compound  method  remark  result
Ni45Hf31P24 metallic glass  r²SCAN  a learned potential made the glass; this method failed its lab check  total thermal conductivity (100 K) 1.32 W/(m K); total thermal conductivity (150 K) 1.85 W/(m K); total thermal conductivity (200 K) 2.37 W/(m K); total thermal conductivity (250 K) 2.87 W/(m K); total thermal conductivity (400 K) 4.36 W/(m K); total thermal conductivity (500 K) 5.36 W/(m K)
Zr62Ti38 metallic glass  r²SCAN  a learned potential made the glass; some cells are partly ordered; this method failed its lab check  total thermal conductivity (100 K) 2.05 W/(m K); total thermal conductivity (150 K) 2.89 W/(m K); total thermal conductivity (200 K) 3.69 W/(m K); total thermal conductivity (250 K) 4.49 W/(m K); total thermal conductivity (400 K) 6.90 W/(m K); total thermal conductivity (500 K) 8.54 W/(m K)
Ni57Zn43 metallic glass  r²SCAN  a learned potential made the glass; some cells are partly ordered; this method failed its lab check  total thermal conductivity (600 K) 18.8 W/(m K)
Cu64P23Ti13 metallic glass  r²SCAN  a learned potential made the glass; the alloy has partly unmixed; this method failed its lab check  total thermal conductivity (600 K) 7.55 W/(m K)
Al88Y6.4Ni5.6 metallic glass  r²SCAN  a learned potential made the glass; this method failed its lab check  total thermal conductivity (600 K) 25.4 W/(m K)
Mo54B40W6 metallic glass  r²SCAN  a learned potential made the glass; this method failed its lab check  total thermal conductivity (100 K) 2.04 W/(m K); total thermal conductivity (150 K) 2.91 W/(m K); total thermal conductivity (200 K) 3.74 W/(m K); total thermal conductivity (250 K) 4.56 W/(m K); total thermal conductivity (400 K) 7.05 W/(m K); total thermal conductivity (500 K) 8.72 W/(m K)
Zr66Ta34 metallic glass  r²SCAN  a learned potential made the glass; some cells are partly ordered; this method failed its lab check  total thermal conductivity (600 K) 11.3 W/(m K)
amorphous Mo58N33Ti9  r²SCAN  a learned potential made the glass; some cells are partly ordered; this method failed its lab check  total thermal conductivity (600 K) 8.85 W/(m K)
Ni50B33Mo17 metallic glass  r²SCAN  a learned potential made the glass; this method failed its lab check  total thermal conductivity (100 K) 2.08 W/(m K); total thermal conductivity (150 K) 2.98 W/(m K); total thermal conductivity (200 K) 3.81 W/(m K); total thermal conductivity (250 K) 4.60 W/(m K); total thermal conductivity (400 K) 6.92 W/(m K); total thermal conductivity (500 K) 8.47 W/(m K)
Ni65Zn35 metallic glass  r²SCAN  a learned potential made the glass; some cells are partly ordered; this method failed its lab check  total thermal conductivity (100 K) 3.06 W/(m K); total thermal conductivity (150 K) 4.45 W/(m K); total thermal conductivity (200 K) 5.82 W/(m K); total thermal conductivity (250 K) 7.20 W/(m K); total thermal conductivity (400 K) 11.6 W/(m K); total thermal conductivity (500 K) 14.7 W/(m K)
Ni62Zr25Si13 metallic glass  r²SCAN  a learned potential made the glass; this method failed its lab check  total thermal conductivity (100 K) 1.90 W/(m K); total thermal conductivity (150 K) 2.69 W/(m K); total thermal conductivity (200 K) 3.42 W/(m K); total thermal conductivity (250 K) 4.14 W/(m K); total thermal conductivity (400 K) 6.30 W/(m K); total thermal conductivity (500 K) 7.75 W/(m K)
Ti43Zr30Si27 metallic glass  r²SCAN  a learned potential made the glass; this method failed its lab check  total thermal conductivity (100 K) 1.68 W/(m K); total thermal conductivity (150 K) 2.38 W/(m K); total thermal conductivity (200 K) 3.03 W/(m K); total thermal conductivity (250 K) 3.66 W/(m K); total thermal conductivity (400 K) 5.54 W/(m K); total thermal conductivity (500 K) 6.81 W/(m K)
amorphous W67B33  r²SCAN  a learned potential made the glass; this method failed its lab check  total thermal conductivity (100 K) 1.97 W/(m K); total thermal conductivity (150 K) 2.78 W/(m K); total thermal conductivity (200 K) 3.54 W/(m K); total thermal conductivity (250 K) 4.27 W/(m K); total thermal conductivity (400 K) 6.47 W/(m K); total thermal conductivity (500 K) 7.97 W/(m K)
Zr54Cu28Al18 metallic glass  r²SCAN  a learned potential made the glass; this method failed its lab check  total thermal conductivity (600 K) 8.87 W/(m K)
Mo68Ta26Si6 metallic glass  r²SCAN  a learned potential made the glass; some cells are partly ordered; this method failed its lab check  total thermal conductivity (600 K) 12.9 W/(m K)
a-Mo58N24Si12B6  r²SCAN  a learned potential made the glass; this method failed its lab check  total thermal conductivity (600 K) 8.54 W/(m K)
Ni66B15P11Si8 metallic glass  r²SCAN  a learned potential made the glass; this method failed its lab check  total thermal conductivity (600 K) 10.4 W/(m K)
Ca40Ti60 metallic glass  r²SCAN  a learned potential made the glass; the alloy has partly unmixed; this method failed its lab check  total thermal conductivity (600 K) 7.95 W/(m K)
Zr63Ta37 metallic glass  r²SCAN  a learned potential made the glass; some cells are partly ordered; this method failed its lab check  total thermal conductivity (100 K) 2.24 W/(m K); total thermal conductivity (150 K) 3.20 W/(m K); total thermal conductivity (200 K) 4.12 W/(m K); total thermal conductivity (250 K) 5.05 W/(m K); total thermal conductivity (400 K) 7.85 W/(m K); total thermal conductivity (500 K) 9.75 W/(m K)
Al90La10 metallic glass  r²SCAN  a learned potential made the glass; this method failed its lab check  total thermal conductivity (100 K) 4.32 W/(m K); total thermal conductivity (150 K) 6.42 W/(m K); total thermal conductivity (200 K) 8.51 W/(m K); total thermal conductivity (250 K) 10.6 W/(m K); total thermal conductivity (400 K) 17.0 W/(m K); total thermal conductivity (500 K) 21.3 W/(m K)
Cu50Ta50 metallic glass  r²SCAN  a learned potential made the glass; some cells are partly ordered; this method failed its lab check  total thermal conductivity (100 K) 2.03 W/(m K); total thermal conductivity (150 K) 2.89 W/(m K); total thermal conductivity (200 K) 3.71 W/(m K); total thermal conductivity (250 K) 4.51 W/(m K); total thermal conductivity (400 K) 6.93 W/(m K); total thermal conductivity (500 K) 8.55 W/(m K)
amorphous Mo51W49  r²SCAN  a learned potential made the glass; some cells are partly ordered; this method failed its lab check  total thermal conductivity (600 K) 13.7 W/(m K)
amorphous Zr51Y49  r²SCAN  a learned potential made the glass; some cells are partly ordered; this method failed its lab check  total thermal conductivity (600 K) 7.89 W/(m K)
amorphous Zr75Ti18Si7  r²SCAN  a learned potential made the glass; some cells are partly ordered; this method failed its lab check  total thermal conductivity (100 K) 1.97 W/(m K); total thermal conductivity (150 K) 2.79 W/(m K); total thermal conductivity (200 K) 3.58 W/(m K); total thermal conductivity (250 K) 4.37 W/(m K); total thermal conductivity (400 K) 6.74 W/(m K); total thermal conductivity (500 K) 8.34 W/(m K)